Calculated properties

We ran transition-state theory on PBEsol on a single Ru adatom on one layer of pseudomorphic Zn on Cu(100) (remark: not checked against measurements; the adatom is metastable, as it's lower once it enters or rearranges the surface; the adatom is partly embedded, or the surface buckles under it; functionals disagree on its spin; the added element's arrangement is assumed; the prefactor is assumed, and may be tenfold off) and found that its rate per path of hopping in the easiest direction (25 °C) is 1000 s⁻¹, its rate per path of hopping in the easiest direction (100 °C) is 120000 s⁻¹, its rate per path of hopping in the easiest direction (250 °C) is 2.9e+07 s⁻¹ and its rate per path of hopping in the easiest direction (400 °C) is 6.5e+08 s⁻¹.
We ran transition-state theory on r²SCAN+rVV10 with PBEsol's prefactor on a lone Co adatom on the Sn-alloyed Ru(0001) surface, with Sn in 25% of top-layer sites (remark: not checked against measurements; the slab's magnetism may be an artefact; the added element's arrangement is assumed) and found that its rate per path of hopping in the easiest direction (25 °C) is 1.4 s⁻¹, its rate per path of hopping in the easiest direction (100 °C) is 420 s⁻¹, its rate per path of hopping in the easiest direction (250 °C) is 280000 s⁻¹ and its rate per path of hopping in the easiest direction (400 °C) is 1e+07 s⁻¹.